r2SCAN+rVV10 predicts that polar Pca21 HfO$_{2}$ containing 6.25 La atoms per 100 cation sites and 1.56 compensating vacancies per 100 O sites (dopants successively filling adjacent cation sheets normal to [001]) (uniform P → −P switching, polar ↔ spacer layer conversion, unstressed Hf$_{30}$La$_{2}$O$_{63}$ cell) has a transition-state cell volume normalised by the number of cation sites of 35.76 Å³ and a calculated energy gap (at the transition state) of 4.0 eV.
r2SCAN+rVV10 predicts that layered hexagonal (held flat) Al0.83Sc0.17N with Y on 4.17% of the cation sites (stress-free, one quasi-random Al38Sc8Y2N48 cell) has a V/N$_{cation}$ of 21.23 Å³ and a unit-cell c/a ratio of 1.262.
r2SCAN+rVV10 predicts that w-GaN:Er with Er at 41.7% of cation sites (stress-free, single Ga$_{28}$Er$_{20}$N$_{48}$ special quasirandom structure, collective polarization reversal through the hexagonal-BN-like intermediate) (remark: 4f levels left out) has a transition-state cell volume normalised by the number of cation sites of 26.69 Å³, an axial ratio c/a at the transition state of 1.320 and a calculated energy gap (at the transition state) of 1.5 eV.
r2SCAN+rVV10 gives charge-compensated Er-doped HfO$_{2}$, space group Pbcn (No. 60), 6.25% cation-site doping, 1.56% of O sites vacant (stress-free, Hf$_{30}$Er$_{2}$O$_{63}$ SQS supercell, one configuration) a V/N$_{cation}$ of 36.42 Å³.
r2SCAN+rVV10 gives wurtzite GaN with Zn on 25% of the cation sites and Zr on 25% of the cation sites (stress-free, one quasi-random Ga24Zn12Zr12N48 cell) a V/N$_{cation}$ of 24.78 Å³, a unit-cell c/a ratio of 1.566 and an average internal parameter u of 0.3883.
r2SCAN+rVV10 gives rock salt GaN with Zn on 8.33% of the cation sites and Ti on 8.33% of the cation sites (stress-free, one quasi-random Ga40Zn4Ti4N48 cell) a V/N$_{cation}$ of 18.85 Å³.
r2SCAN+rVV10 gives wurtzite GaN with Zn on 4.17% of the cation sites and Zr on 4.17% of the cation sites (stress-free, one quasi-random Ga44Zn2Zr2N48 cell, uniform polarization reversal through the layered hexagonal structure) a transition-state cell volume normalised by the number of cation sites of 22.53 Å³, an axial ratio c/a at the transition state of 1.418 and a calculated energy gap (at the transition state) of 1.8 eV.
r2SCAN+rVV10 predicts that Ge-substituted Pca2₁ ZrO$_{2}$, 6.25% of cation sites (ε = +1% (biaxial), (111) film, Zr$_{30}$Ge$_{2}$O$_{64}$ SQS supercell, uniform P reversal along the tetragonal-mediated path) has a transition-state cell volume normalised by the number of cation sites of 34.27 Å³ and a calculated energy gap (at the transition state) of 4.4 eV.
r2SCAN+rVV10 gives rock salt-type AlN:Zn,Hf (25% Zn, 25% Hf, relative to all cations) (stress-free, Al$_{24}$Zn$_{12}$Hf$_{12}$N$_{48}$ SQS supercell, one configuration) a V/N$_{cation}$ of 19.53 Å³.
r2SCAN+rVV10 gives polar orthorhombic (Pca21) Hf0.5Zr0.5O2 with Sm on 6.25% of the cation sites and compensating vacancies on 1.56% of the O sites (stress-free, one quasi-random Hf15Zr15Sm2O63 cell) a V/N$_{cation}$ of 34.00 Å³ and a mean polar off-site displacement of the anion sublattice from fluorite of 0.275 Å.
r2SCAN+rVV10 gives polar orthorhombic (Pca21) Hf0.5Zr0.5O2 with Si on 6.25% of the cation sites ((111) film at 0% biaxial strain, one quasi-random Hf15Zr15Si2O64 cell, uniform polarization reversal with oxygen crossing the cation planes, through Pbcm) a transition-state cell volume normalised by the number of cation sites of 32.97 Å³ and a calculated energy gap (at the transition state) of 4.5 eV.
r2SCAN+rVV10 predicts that polar orthorhombic (Pca21) Hf0.5Zr0.5O2 with Ga on 12.5% of the cation sites and compensating vacancies on 3.12% of the O sites ((111) film at 0% biaxial strain, one quasi-random Hf14Zr14Ga4O62 cell) has a V/N$_{cation}$ of 33.34 Å³, a mean polar off-site displacement of the anion sublattice from fluorite of 0.196 Å and an in-plane film stress, averaged over the two in-plane directions (tensile > 0) of 0.2 GPa.
r2SCAN+rVV10 predicts that polar orthorhombic HfO$_{2}$ (space group 29) with cation-site Gd at 6.25% and compensating O vacancies on 1.56% of the O sublattice ((001) layer biaxially strained by -3%, one Hf$_{30}$Gd$_{2}$O$_{63}$ quasirandom cell, no configurational averaging) has a V/N$_{cation}$ of 32.24 Å³, a mean polar off-site displacement of the anion sublattice from fluorite of 0.293 Å and an in-plane film stress, averaged over the two in-plane directions (tensile > 0) of -15.2 GPa.
r2SCAN+rVV10 predicts that Ti-substituted Pca2₁ ZrO$_{2}$, 6.25% of cation sites ((001) film, -1% biaxial strain, one Zr$_{30}$Ti$_{2}$O$_{64}$ SQS, lowest-barrier unconstrained switching path found, 32 f.u.) has a transition-state cell volume normalised by the number of cation sites of 33.10 Å³ and a calculated energy gap (at the transition state) of 3.5 eV.
r2SCAN+rVV10 predicts that w-GaN:Gd with Gd at 33.3% of cation sites ((0001) layer biaxially strained by -2%, one Ga$_{32}$Gd$_{16}$N$_{48}$ quasirandom cell, no configurational averaging) has a V/N$_{cation}$ of 26.34 Å³, a unit-cell c/a ratio of 1.638, an average internal parameter u of 0.3780 and an in-plane film stress, averaged over the two in-plane directions (tensile > 0) of -4.5 GPa.
r2SCAN+rVV10 predicts that w-Al$_{0.67}$Sc$_{0.33}$N:Y with Y at 16.7% of cation sites ((0001) layer biaxially strained by 0%, one Al$_{24}$Sc$_{16}$Y$_{8}$N$_{48}$ quasirandom cell, no configurational averaging) has a V/N$_{cation}$ of 25.12 Å³, a unit-cell c/a ratio of 1.471, an average internal parameter u of 0.4088 and an in-plane film stress, averaged over the two in-plane directions (tensile > 0) of 0.0 GPa.
r2SCAN+rVV10 gives vacancy-compensated Y-doped ZrO$_{2}$ in the antipolar Pbca structure, 6.25% Y on cation sites, 1.56% V_O on O sites (epitaxial constraint: polar phase (001), biaxial strain -1%, orientation of lowest energy for this phase, 1 SQS, Zr$_{30}$Y$_{2}$O$_{63}$) a V/N$_{cation}$ of 33.73 Å³ and an in-plane film stress, averaged over the two in-plane directions (tensile > 0) of -3.0 GPa.
r2SCAN+rVV10 predicts that Y,Ta-codoped polar orthorhombic HfO$_{2}$ (Pca2₁) with 3.12% Y and 3.12% Ta on the cation sites (stress-free, single Hf$_{30}$YTaO$_{64}$ special quasirandom structure, lowest-barrier path found without constraints for polarization reversal in 32 formula units) has a transition-state cell volume normalised by the number of cation sites of 32.98 Å³ and a calculated energy gap (at the transition state) of 4.2 eV.
r2SCAN+rVV10 predicts that tetragonal HfO$_{2}$ in P42/nmc with Al at 6.25% and Sc at 6.25% of the cation sites and O vacancies at 3.12% of the O sites for charge neutrality (stress-free, Hf$_{28}$Al$_{2}$Sc$_{2}$O$_{62}$ SQS supercell, one configuration) (remark: the tetragonal cell is distorted, and is tetragonal only on average) has a V/N$_{cation}$ of 32.72 Å³.
r2SCAN+rVV10 predicts that wurtzite Al$_{0.67}$Sc$_{0.33}$N carrying Mg on the cation sublattice at 2.08% site occupancy and O on the anion sublattice at 2.08% site occupancy (stress-free, Al$_{31}$Sc$_{16}$MgN$_{47}$O SQS supercell, one configuration) has a V/N$_{cation}$ of 23.06 Å³, a unit-cell c/a ratio of 1.527 and an average internal parameter u of 0.3960.
r2SCAN+rVV10 predicts that layered hexagonal (held flat) ZnO with uncompensated vacancies on 4.17% of the O sites (supercell of Zn$_{48}$O$_{46}$, σ$_{ij}$ = 0 for all components) has a V/N$_{cation}$ of 22.13 Å³ and a unit-cell c/a ratio of 1.318.
r2SCAN+rVV10 predicts that wurtzite AlN:Hf with 18.8% cation-site substitution and 6.25% of cation sites vacant for charge compensation (stress-free, single Al$_{36}$Hf$_{9}$N$_{48}$ special quasirandom structure, lowest-barrier path found without constraints for polarization reversal in 48 formula units) has a transition-state cell volume normalised by the number of cation sites of 22.57 Å³, an axial ratio c/a at the transition state of 1.578 and a calculated energy gap (at the transition state) of 3.1 eV.
r2SCAN+rVV10 gives zb-Al$_{0.75}$Sc$_{0.25}$N:La with La on 16.7% of cation sites (stress-free, Al$_{28}$Sc$_{12}$La$_{8}$N$_{48}$ SQS supercell, one configuration) a V/N$_{cation}$ of 25.43 Å³.
r2SCAN+rVV10 predicts that layered hexagonal (held flat) Ga0.75Sc0.25N with Lu on 16.7% of the cation sites (stress-free, one quasi-random Ga28Sc12Lu8N48 cell) has a V/N$_{cation}$ of 24.56 Å³ and a unit-cell c/a ratio of 1.309.